First-principles data

Formula, Symmetry, System, Theory, Remark, Result
bare Al0.5Ga0.5As(110) surface, -, "reaction AsH3(g) → AsH2* + H* (dissociative adsorption; AsH2 goes to the Ga atom and H to the As atom) at two bonded surface atoms (bare Ga and bare As), 1.36 nm² cell", HSE06-D3(BJ)//r²SCAN+rVV10, not checked against measurements; one random arrangement of the alloy, binding energy before reaction (negative if bound) -0.84 eV; reaction energy from separated reactants to product -0.88 eV
GaAs, -, "As vacancy, in its lowest form at each charge", DD-r²SCAN, -, "minimum principal component of the elastic dipole tensor, charge state +1, Fermi level at the valence band maximum (positive for expansion) -9.9 eV; intermediate principal value of the force dipole tensor (elastic dipole, positive for dilation of the crystal) in the +1 charge state, E_F at the valence band top -0.8 eV; maximum principal elastic dipole, charge +1, E_F − E_VBM = 0 (positive for expansion) 0.7 eV"
reaction Mo((CH3)3CN)2(N(CH3)2)2* → Mo((CH3)3CN)2(N(CH3)2)* + N(CH3)2* on Mo(110) precovered with 3.4 N(CH3)2 per nm², -, 1.75 nm² cell, harmonic transition-state theory on RPBE//rev-vdW-DF2, "may be too fast, as any rise to the separated fragments isn't counted; the reactant is unbound in this method, so this means little", lg(k_fwd/s⁻¹) at 200 °C -45.8; lg(k_fwd/s⁻¹) at 300 °C -36.7; lg(k_fwd/s⁻¹) at 400 °C -30.4
non-crystalline InGaZnO4, -, "O atom (bonded to 2 Ga and 1 Zn at 1.83 to 2.12 Å), defect-free, quenched sample 2", r²SCAN with semicore states, such values missed their lab check; a learned potential made the glass, electric quadrupole coupling constant C_Q of the O-17 nucleus 4.43 MHz
"Si(111), with one H on each top Si atom", -, "etch step (*Si)GeH2F → *SiF + GeH2(g) (GeH2 leaving), 1.15 nm² cell", r²SCAN+rVV10, -, zero-point correction to the reaction energy (to the separated products) -0.14 eV
hydroxylated monoclinic HfO2(-111) with terminal and bridging OH densities of 2.3 and 2.3 nm⁻² respectively, -, "band of the C-C stretch of CH bonded to two C (mixed with the bend of CH bonded to two C; the highest in wavenumber of 3 such; 2 modes per cell) at the reacting site after the step OH* + aniline → NHPh* + H2O, 1.3 nm² cell", DFT-PBEsol, such values missed their lab check in r2SCAN+rVV10; the product may have lower forms, harmonic vibrational frequency (intensity-weighted average) 1594 1/cm
breaking of the silicon–silicon bond in SiH(SiH3)2-SiH3 (a molecular model of silicon) by HF together with HCl in water, -, "3 further explicit waters, etchant at 1 mol/L, its parts already together, direct path with no adduct", ωB97M-V/SMD//B3LYP-D4, this method missed its lab check, "electronic energy of the reactant complex relative to the isolated reactants -23.0 kJ/mol; electronic energy of the transition state relative to the separated reactants (Si-F forms, Si-Si breaks and 2 H transfers) 80.5 kJ/mol; electronic energy of the post-reactive complex measured from the reactants at infinite separation -110.6 kJ/mol"
the gas-phase reaction TaCl4(OtBu) → TaCl4 + OtBu, -, -, ωB97M(2)//PBE0-D3(BJ), not checked against measurements, BDE at 298 K 417.3 kJ/mol
Rh substituting for Ir in amorphous Ir45Ta55, -, mean over sites, PBEsol on r²SCAN geometries, the same calculation in r2SCAN missed its lab check; a learned potential made the glass; only 2 sites gave a value; sites were chosen for an easy hop of the host's atom, "vacancy-assisted diffusion activation energy measured from the Ir self-diffusion value (difference of migration barriers, less the binding to the vacancy) -0.10 eV"
polar orthorhombic HfO2 (space group 29) with a cation-site Ti fraction of 6.25%, -, "(001) film at -2% biaxial strain, one quasi-random Hf30Ti2O64 cell", DFT-r2SCAN, not checked against measurements, "mean static k value at fixed strain 21.7; static relative permittivity ε_r along the film normal at constant strain 22.6; direction-averaged optical permittivity 4.86; static dielectric constant for E ∥ a (long axis), clamped cell 19.4; static dielectric tensor component ε_22 at constant strain 23.1; κ along the polar axis c (static, fixed strain) 22.6"
GaP, "F-43m, #216", "carbon replacing gallium at the intrinsic stacking fault on the (111) plane, charge +1, relative to its site in the bulk on the polar fault's lower-energy side", HSE06 on r²SCAN geometries (VASP), not checked against measurements; uncertain by about 0.005 eV from the potential step across the fault, "segregation energy in a hexagonally stacked layer 0.4 Å from the fault centre towards the cation face 0.016 eV; segregation energy E_seg (negative if favourable) in locally hexagonal stacking, 2.8 Å from the fault centre on the anion-face side 0.073 eV; site energy at 3.6 Å from the fault center toward the cation face (cubic stacking) -0.030 eV"
"freestanding Ga2O3 membrane with (-201) faces and 6 cation layers, taken from the β polymorph (C2/m)", -, "indexed on a 12.2 × 3.0 × 5.8 Å cell, 2×1 cell, with 2 × (O replaced by 2 F) on each face per 45 Å² cell", r²SCAN+rVV10, not checked against measurements, "mean interplanar spacing of cation planes 1 and 2 over both film surfaces, indexed from each surface inwards 1.943 Å; mean interplanar spacing of cation planes 2 and 3 over both film surfaces, indexed from each surface inwards 2.815 Å; mean interplanar spacing of cation planes 3 and 4 over both film surfaces, indexed from each surface inwards 1.852 Å"
"monoclinic ZrO2 of space group P21/c doped with Gd (12.5% of cation sites) and Ge (6.25% of cation sites), compensated by vacancies on 3.12% of O sites", -, "stress-free, one quasi-random Zr26Gd4Ge2O62 cell", DFT-PBEsol, not checked against measurements, direction-averaged optical permittivity 5.07
clean Co(0001) single-crystal surface, -, "ordered monolayer of the phosphonic acid C11H25O4P (R-PO(OH)2 → RPO3H* + ½ H2, R = 11-hydroxyundecyl), 3.17 molecules per nm², 1 per cell", BEEF-vdW on rev-vdW-DF2 geometries, this kind of calculation missed its lab check; such changes were mostly too negative, ΔΦ -0.42 eV
"one Pt atom on free-standing monolayer 1H-MoS2 with two S vacancies, one in each face and as close as they can be, at 6% biaxial tension", -, -, rev-vdW-DF2 on r²SCAN+rVV10 geometries, the same calculation in r2SCAN+rVV10 missed its lab check, "binding energy at the most stable site, relative to the free atom (positive = bound) 6.74 eV; saddle-point energy for permeation relative to the free atom -6.70 eV"
CdS, P63mc, "inversion domain boundary of the type IDB* on (10-10), under 2% tensile biaxial strain in the plane, repeated every 28 Å", TASK on r²SCAN geometries, not checked against measurements; a shift away from the gap comes only from the repetition, calculated bandgap narrowing -0.024 eV; valence band maximum relative to that of the perfect crystal 0.003 eV; conduction band offset relative to the perfect crystal (positive upward) 0.027 eV
MgO, -, "H interstitial, in the lowest form on its migration path", DFT-PBEsol, a rival form or path lies close; not checked against measurements, "relaxation volume (charge state +1, electron reservoir at the VBM) 5.0 Å³; relaxation volume for q = +1, E_F at the CBM 14.8 Å³"
gaseous Hacac, -, name: acetylacetone (enol), ωB97X-D3(BJ), -, "Hirshfeld (stockholder) charge of each CH3 group 0.08 e; q_min (Hirshfeld, one C atom without attached H) 0.11 e; most positive charge from Hirshfeld population analysis among carbon atoms carrying no hydrogen 0.14 e; net charge on the OH group from Hirshfeld population analysis -0.04 e; net charge on the CH group from Hirshfeld population analysis -0.10 e; Hirshfeld charge of the O atom with no attached H -0.26 e"
hydroxyl-covered anatase TiO2(001) with a terminal OH density of 4.7 × 10¹⁴ cm⁻², -, "N atom (in C11H24HfN3; bonded to H, 2 C and Hf) of reacted HfCp(NMe2)3 (turned into C11H24HfN3 (with H from the slab, on O)), coverage 0.78 per nm²", HSE06 ΔSCF on r²SCAN+rVV10 geometries, "its lab check passed, but had no case like this; the real surface's full reconstruction is left out; other products may be lower", N 1s XPS peak position on a binding-energy scale zeroed at the adsorbate-free surface's vacuum level and calibrated with one measured line 405.14 eV
SnF4(001), -, "reaction SnCl3* + F* → Sn vacancy + SnFCl3(g) at a top Sn atom (originally bonded to 6 F), 1.65 nm² cell", HSE06-D3(BJ)//r²SCAN+rVV10, not checked against measurements; a state may be metastable, desorption energy of the etching product 2.50 eV
layered hexagonal AlN with buckling suppressed by constraint, -, clamped to the wurtzite phase's (0001) plane at -3% biaxial strain, r²SCAN+rVV10, -, average effective coordination number of Al 3.1; average bond length of Al 1.744 Å; average effective coordination number of N 3.1; average bond length of N 1.744 Å
Ir, "Fm-3m, #225", "isolated 1.16 nm thick (100) slab, 6 atomic layers, 300 K, current along [011]", RPBE on rescaled r²SCAN geometries, not checked against measurements, conductance per unit width in the ballistic limit (Fermi energy shifted by -0.2 eV) 26.2 G₀/nm; conductance per unit width in the ballistic limit (Fermi energy shifted by -0.1 eV) 25.9 G₀/nm; conductance per unit width in the ballistic limit (Fermi energy shifted by +0.1 eV) 23.9 G₀/nm; conductance per unit width in the ballistic limit (Fermi energy shifted by +0.2 eV) 23.9 G₀/nm
"O₂Si≡Si• centre near the SiO2/Si(001) interface, model 2", -, "0.9 Å into the amorphous SiO2 from interface 1, total charge 0, reaction: Si-H + HF → Si-F + H2", HISS, one path at one site in one model; the reactants have a lower arrangement; not checked against measurements, initial-state energy E_IS referenced to the isolated neutral passivated dangling bond and HF(g) 0.10 eV
clean (111) facet of Cu, -, "reaction Ru(tmm)(CO)3 → Ru(CO)3* + tmm* (Ru(tmm)(CO)3 = tricarbonyl(trimethylenemethane)ruthenium) at a full inhibitor layer of butylamine (bound by BuNH2 → C4H10N* + ½ H2; 6.1 per nm²), 1.48 nm² cell, gas at 10 Pa", transition-state theory on optB88-vdW//r²SCAN+rVV10, "not checked against measurements; a surface atom is drawn up, over an unknown barrier; from a constrained structure, not a true saddle; its electronic state is in doubt; the final products' energy is unknown; with estimated vibrations", "log₁₀ of the net reaction rate per surface site (s⁻¹) at 150 °C, side reactions ignored -31.9; log₁₀ of the net reaction rate per surface site (s⁻¹) at 250 °C, side reactions ignored -25.9; log₁₀ of the net reaction rate per surface site (s⁻¹) at 350 °C, side reactions ignored -21.8"
bare NiO(100), -, "reaction Ni(Me2amd)* + H(Me2amd)(g) → Ni(Me2amd)2* + H* (on O) (Me2amd = N,N'-dimethylacetamidinate) at a top Ni atom (originally bonded to 5 O), 1.38 nm² cell", rev-vdW-DF2//r²SCAN+rVV10, not checked against measurements; crowded by its periodic images, reaction energy of the ligand's uptake -1.27 eV
Mo substitutional at the Hf site of freestanding single-layer 1T-HfS2, -, -, r²SCAN+rVV10, "a lower bound, as the guest's own compounds aren't counted; not checked against measurements", "neutral defect formation energy (Hf-rich, Mo from bcc Mo) 4.07 eV; neutral defect formation energy (S-rich, Mo from bcc Mo) -1.14 eV"
gaseous OsBr, -, name: osmium monobromide, binary-encounter-Bethe (BEB) theory on Hartree-Fock orbitals with an ωB97M-V threshold, not checked against measurements; its ionization threshold is unsure; Hartree-Fock's electronic state may differ from DFT's, total electron ionization cross section at 70 eV 10.0 Å²; total electron ionization cross section at 100 eV 9.50 Å²; total electron ionization cross section at 200 eV 7.32 Å²; total electron ionization cross section at 500 eV 4.22 Å²; total electron ionization cross section at 1000 eV 2.54 Å²
"OH-terminated SiO2(101) (α-cristobalite, single silanols, 4.9 OH nm⁻²)", -, "etch step (*O)2HfF2 + H2O(g) → (*O)HfF2(OH) + *OH (H2O breaking the Hf-O back bond; once the site has reacted with 1 HF; Hf in place of the reacting Si atom; the site also has a dative bond to *OH), 1.63 nm² cell", r²SCAN+rVV10, this method missed its lab check on barriers, forward barrier from the adsorbed state 0.95 eV; barrier height relative to the separated reactants -0.11 eV; reverse energy barrier ΔE‡ relative to an intermediate 0.03 eV
rough fcc Rh(111) surface with 0.5 monolayer of self-adatoms randomly distributed over lattice sites, -, "mean of 2 samples, 100 Å² surface cell", r²SCAN + Boltzmann transport, this method missed its lab check, surface diffuseness 1 − p (0 = fully specular) 0.890; dρ/d(1/t) per surface in the thick-film limit 4.62 μΩ cm nm
AlMe2Cl on clean ZrN(100), -, "coverage 0.73 per nm², intact", rev-vdW-DF2, the same calculation in r2SCAN+rVV10 missed its lab check, adsorption energy referenced to half a gas-phase [AlMe2Cl]2 molecule -1.88 eV
β-Si3N4(0001) covered with NH2 (6.0 nm⁻²) and NH (6.0 nm⁻²), -, "band of the N-H stretch of hydrogen-bonded NH bonded to two Si (mixed with the N-H stretch of weakly hydrogen-bonded NH bonded to two Si; one mode per cell) at the reacting site after the step Mo(CO)6 → Mo(CO)5* + CO, 1.5 nm² cell", r²SCAN+rVV10, the product may have lower forms, average length of the bonds undergoing the stretching vibration 1.014 Å; longitudinal Cartesian force constant between the bonded atoms 39.9 eV/Å²; contribution of the assigned motion to the band 70 %; H···N hydrogen bond distance 2.08 Å
amorphous In-Ga-Zn-O (In:Ga:Zn = 2:2:1), -, "Ga atom (neighbours O at 1.88, 1.88, 1.88, 2.05 and 2.10 Å; nearest metal Zn at 2.95 Å), defect-free, quenched sample 2", LAK ΔSCF on r²SCAN geometries, not checked against measurements; a learned potential made the glass, Ga 2p core-level binding energy shift relative to the Ga average in the defect-free film 0.08 eV